DFT results

MACE-MPA-0 (machine-learned potential) predicts that AuAlSSe (space group Pmn21) has a lowest optical phonon at the zone centre (negative if imaginary) of 20.68 cm⁻¹.